Simulation summary

Calculations on the etch step *Zr + *OH + HF(g) → *Zr-F + H2O(g) (HF turning OH into H2O) on hydroxylated monoclinic ZrO2(001) surface bearing 7.5 bridging OH/nm² (1.07 nm² surface cell) with ωB97M-V//r2SCAN+rVV10 (remark: not checked against measurements) yield an adsorption energy E_ads prior to reaction, with negative values for exothermic adsorption of -0.47 eV, a reaction energy from the separated reactants to the separated products of -0.28 eV and an energy change from the separated reactants to the products as adsorbed, desorption not included of -0.80 eV.

With rev-vdW-DF2, we obtain for one Nb atom on suspended single-layer 1H-NbS2 with two vertically aligned S vacancies, one per face (remark: the same calculation in r2SCAN+rVV10 missed its lab check) an E_TS (through-sheet penetration, free atom = 0) of -5.51 eV, an energy of the penetration transition state referenced to bulk Nb of 1.84 eV and an energy of the penetration transition state referenced to the adatom on the pristine sheet of 1.92 eV.

Calculations on an O vacancy–NH complex near the amorphous SiO2/amorphous InGaZnO4 interface (model 2) (d_int = 1.2 Å (in a-InGaZnO4, from interface #1)) with r²SCAN (remark: one site in one model; one charge is only metastable; the glass itself may hold the carrier; the same calculation in HSE06 missed its lab check) yield a thermodynamic transition level ε(+1/0) relative to the valence band maximum of amorphous InGaZnO4 of -0.25 eV.

Calculations on an O atom (neighbours Ga at 1.82 Å (which has 4 O), Ga at 1.87 Å (3 O), In at 2.08 Å (5 O); 2.58 Å from the defect) at an O vacancy holding one H (charge -1; as H on metal; the missing O was bonded to 1 In and 2 Ga; nearest metals Ga at 1.6 Å, In at 1.6 Å, Ga at 2.2 Å, In at 3.1 Å and Ga at 3.6 Å) in amorphous InGaZnO4 (cooled at 3 K/ps) with r2SCAN ΔSCF (remark: not checked against measurements; a learned potential made the glass; metals trap two of the electrons, and in HSE06 such forms are almost never as stable as charge +1; without the cell's charged background, about 0.2 eV higher per unit of positive charge) yield an O 1s core-level binding energy shift relative to the O average in the defect-free film of 0.05 eV.

With rev-vdW-DF2, we obtain for an ordered monolayer of the silanetriol C11H26O4Si (O-H* + R-Si(OH)3 → O-Si(OH)2R* + H2O, R = 11-hydroxyundecyl) on α-SiO2(0001) (quartz) bearing 9.7 geminal Si-OH groups per nm² (4.87 molecules/nm², 1 per cell) (remark: this kind of calculation missed its lab check; such changes were mostly too negative; the silanes aren't cross-linked; includes a rearrangement of the surface) a vacuum level shift ΔE_vac on coating, excluding band bending of -0.92 eV.

With HSE06 on r2SCAN geometries, we obtain for an In atom (bonded to 5 O and 1 H; to 5 O without the defect; 2.23 Å from the defect) at an O vacancy holding one H (charge -1; as H on metal; the missing O was bonded to 4 In; nearest metals In at 1.8 Å, In at 2.0 Å, In at 2.6 Å, In at 2.8 Å and In at 3.4 Å) in amorphous 4:1:1 indium-gallium-zinc oxide (remark: such values missed their lab check, which had only other elements; a learned potential made the glass; it may ionize in a larger cell; metals trap two of the electrons, and in HSE06 such forms are almost never as stable as charge +1) a ¹¹⁵In quadrupolar coupling constant C_Q of -217 MHz.

Calculations on the gas-phase reaction BHEt2 → BEt2 + H with CCSD(T)//PBE0-D3(BJ) (remark: not checked against measurements) yield a bond dissociation enthalpy at 298 K of 432.5 kJ/mol.

With rev-vdW-DF2//r2SCAN+rVV10, we obtain for the reaction O-H* + MoO2Cl2 → O-MoO2Cl* + HCl at a full inhibitor layer of acetylacetone (enol) (bound by Hacac + OH* → C5H7O2* + H2O; 3.3 per nm²) on a-HfO2 with a surface OH coverage of 6.7 per nm² (1.19 nm² supercell) (remark: not checked against measurements; from a constrained structure, not a true saddle; one patch of a glass that a learned potential made) an E_TS relative to the separated reactants of 0.46 eV, an activation barrier relative to the adsorbed state of 1.02 eV and an inhibitor-induced shift in transition-state energy (inhibited minus uninhibited surface, each at its best site) of 1.26 eV.

With RPBE//rev-vdW-DF2, we obtain for Ti(N(CH3)2)2(NH)Cl2 adsorbed on N/Ti-terminated TiN(100) (remark: the same calculation in rev-vdW-DF2 missed its lab check) a formation energy w.r.t. Ti(s) + CH4(g) + NH3(g) + HCl(g) + H2(g) of 0.29 eV.

With r2SCAN-D4//PBE0-D3(BJ), we obtain for the gas-phase reaction Ba(OiPr)2 → Ba(OiPr) + OiPr (remark: not checked against measurements) a bond dissociation enthalpy at 298 K of 376.6 kJ/mol.

With optB88-vdW//rev-vdW-DF2, we obtain for acac adsorbed on Al-terminated θ-CuAl2(001) (acac: acetylacetonate) (remark: the same calculation in rev-vdW-DF2 missed its lab check; the surface itself rearranges) a formation energy E_f with respect to gaseous CH4, H2O and H2 of 2.19 eV.

With r²SCAN, we obtain for interstitial Rh in alpha-Al2O3 (R-3c) (charge -1, atom: Rh with 5 O at 2.00 to 2.56 Å and 4 Al at 2.17 to 2.59 Å, part of the defect) a ground-state partial charge on rhodium from Bader analysis of -0.90 e.

Calculations on an O atom (bonded to 1 In, 1 Ga and 1 Zn; 3.59 Å from the defect) at an O vacancy (charge 0; the missing O was bonded to 1 In and 2 Zn; nearest metals In at 1.8 Å, Zn at 1.8 Å, Zn at 2.2 Å, Zn at 2.8 Å and In at 3.4 Å) in amorphous In-Ga-Zn oxide (In:Ga:Zn = 1:1:2) with LAK on r2SCAN geometries (remark: such values missed their lab check; a learned potential made the glass) yield a ¹⁷O C_Q of 4.03 MHz.

With ωB97M-V//ωB97X-D3(BJ), we obtain for gaseous IrCp(thf)⁻ (in loosely held pieces, anion of: (cyclopentadienyl)(tetrahydrofuran)iridium) (remark: a ground state's spin is unsure) a spin multiplicity of the lowest electronic state of 4.

Calculations on the gas-phase dissociation GaMe(NMe2) → Ga(NMe2) + CH3 with r2SCAN-D4//ωB97X-D3(BJ) (remark: not checked against measurements) yield a bond strength (BDE, 0 K) of 1.10 eV.

Calculations on the oxidation of the In–Sb bond in the InSb cluster model InCl2(H2O)-SbH2 by H2O2 in aqueous solution (3 additional explicit water molecules, 1 M etchant, stepwise oxidation) with ωB97M-V/SMD//B3LYP-D4 (remark: this method missed its lab check; probably too high, as this functional overestimates saddles with a long O-O bond; includes the metal's uptake of water; the metal may hold too few waters) yield a Gibbs energy of the first transition state relative to the separated reactants (Sb-O forms, O-O breaks and 3 H transfers, 25 °C) of 122.5 kJ/mol.

With PBEsol, we obtain for the band of the antisymmetric Hf-Cl stretch of Cl bonded to Hf (2 modes per cell) at the reacting site after the step C-H* + HfCl4 → C-HfCl3* + HCl on diamond(111), with one H on each top C atom (0.9 nm² cell) (remark: the product may have lower forms) a d_avg of the bonds involved in the stretching mode of 2.316 Å.

Calculations on IrO2 (P42/mnm) with r2SCAN + SOC (remark: not checked against measurements) yield a G/A (ballistic) across (001) of 0.437 ×10¹⁵ S/m², a G/A (ballistic) across (100) of 0.545 ×10¹⁵ S/m², a G/A (ballistic) across (110) of 0.540 ×10¹⁵ S/m², a G/A (ballistic) across (101) of 0.485 ×10¹⁵ S/m², a G/A (ballistic) across (111) of 0.512 ×10¹⁵ S/m² and a ⟨G/A⟩ in the ballistic limit, averaged over all plane normals of 0.519 ×10¹⁵ S/m².

Calculations on one Fe atom on a perfect InSe monolayer without a substrate with HSE06+rVV10 on r2SCAN+rVV10 geometries (remark: not checked against measurements; may not be converged; a trap on the path costs more to leave; assumes that the spin changes freely) yield a penetration barrier through the sheet from the landing site of 0.45 eV.

With harmonic transition-state theory on RPBE//rev-vdW-DF2, we obtain for the elementary step MoO2Cl2* + SiCl3* → MoO2Cl* + SiCl4* on Si-terminated tetragonal MoSi2(112) (remark: the surface itself rearranges; further bonds break past the saddle) a log10 k_b (s⁻¹ per site, unit coverages) at 300 °C of -6.4.

Calculations on Mn on Rh's site in Rh (Fm-3m) with r²SCAN (remark: the same calculation in PBEsol missed its lab check) yield a one third of the trace of the isotropic elastic dipole tensor, Tr(P)/3 (positive if the defect expands the lattice) of 0.1 eV.

Calculations on Si2H6 adsorbed on Si-terminated IrSi(011) (axes b < a < c) with rev-vdW-DF2 (remark: some starts fell apart, so it may be short-lived) yield a shortest H-Ir distance (adsorbate H, surface Ir) of 1.95 Å, a maximum Si-H bond length within the adsorbate of 1.55 Å and a Si–Si bond length in the adsorbate of 2.35 Å.

With DD-PBE0 on HSE06 geometries, we obtain for Ti at an interstitial site in hexagonal gallium nitride (charge +2, spin 1, about C3v symmetry, nucleus: Ga with 4 N at 1.82 to 2.12 Å and 1 Ti at 2.34 Å, 2.34 Å from the atom with the most spin, mean of 3 alike) a C_Q(⁶⁹Ga) of -63.9 MHz and an integrated spin magnetization in the atom's Voronoi volume of 0.041 electrons.

Calculations on the reaction PH3(g) → PH2* + H* (dissociative adsorption) at the two atoms of one dimer (bare Si and bare Si) on clean Si(001)-(2×1) surface with a nearby Ge atom in the nearest equivalent top site without a bond to the reaction site (2.36 nm² surface cell) with r2SCAN+rVV10 (remark: the adsorbed state is at another site) yield a change in activation energy on including ZPE, with the adsorbed state as the initial state of -0.09 eV and a zero-point energy correction to the adsorption energy before reaction of 0.09 eV.